First-principles data

According to LAK ΔSCF on r2SCAN geometries, an O atom (neighbours Ga at 1.82 Å (which has 4 O), Zn at 2.04 Å (3 O), In at 2.10 Å (5 O); 2.38 Å from the defect) at an O vacancy (charge +2; the missing O was bonded to 2 In, 1 Ga and 1 Zn; nearest metals Zn at 1.8 Å, Ga at 2.5 Å, In at 2.6 Å, In at 2.7 Å and Zn at 3.5 Å) in amorphous oxide with a metal composition of In:Ga:Zn = 4:2:3 (remark: not checked against measurements; a learned potential made the glass; the structure isn't a minimum in HSE06; without the cell's charged background, about 0.2 eV higher per unit of positive charge) has an O 1s binding energy relative to the average for oxygen in the defect-free film of 0.22 eV. According to HSE06 ΔSCF on r2SCAN geometries, an O atom (of a hydroxyl; neighbours Zn at 1.97 Å (which has 4 O), Zn at 1.98 Å (4 O), Zn at 2.26 Å (4 O); H at 0.973 Å; 0.97 Å from the defect) at interstitial H (charge -1; as a hydroxyl; nearest metals Zn at 2.5 Å, Ga at 2.6 Å, Zn at 2.6 Å, Zn at 2.6 Å and Zn at 2.6 Å) in a-GaZnO (Ga:Zn = 1:1) (remark: a learned potential made the glass; it may ionize in a larger cell; metals trap two of the electrons, and in HSE06 such forms are almost never as stable as charge +1; includes a lasting rearrangement of the glass; without the cell's charged background, about 0.2 eV higher per unit of positive charge) has an O 1s binding energy relative to the average for oxygen in the defect-free film of 1.21 eV.